DFT results

Within DFT (LDA), the (11-20) surface of AlNbC2 in R-3m (9.3 Å film) is found to have a density of states N(E) averaged over approximately E$_F$ ± 0.2 eV of 0.293 states/eV per atom.
Within r2SCAN+SOC, the (001) surface plane of tetragonal SrPd$_4$Bi$_2$ in #136 (film 10.9 angstroms in thickness) is found to have a density of states N(E) averaged over approximately E$_F$ ± 0.2 eV of 0.627 states/eV per atom.
cubic AuZn in #198 was studied in DFT-PBEsol (remark: doubtful), where its density of states N(E) averaged over approximately E$_F$ ± 0.2 eV equals 0.249 states/eV per atom.
The (101) surface of PdNiSn4 in P4/mmm (11.0 Å film) was studied in DFT-PBEsol, where its density of states N(E) averaged over approximately E$_F$ ± 0.2 eV equals 0.503 states/eV per atom.
The (100) surface plane of tetragonal RbCuCl$_3$ in #140 (film 10.5 angstroms in thickness) was studied in DFT (r2SCAN) (remark: doubtful: the k-mesh, or the interpolation on it, may be too coarse), where its density of states N(E) averaged over approximately E$_F$ ± 0.2 eV equals 0.097 states/eV per atom.
A (100) film of Zn2In3 (about 11 Å thick, with Ga for the outermost In) was studied in optB86b-vdW (remark: doubtful), where its density of states N(E) averaged over approximately E$_F$ ± 0.2 eV equals 0.466 states/eV per atom.
The (010) surface plane of orthorhombic Hf$_3$Ti$_2$In in #65 (film 13.2 angstroms in thickness) was studied in DFT (LDA), where its density of states N(E) averaged over approximately E$_F$ ± 0.2 eV equals 1.595 states/eV per atom.
The (110) surface of MgLa2 in P4/mmm (5.3 Å film) was studied in DFT-PBEsol, where its density of states N(E) averaged over approximately E$_F$ ± 0.2 eV equals 1.715 states/eV per atom.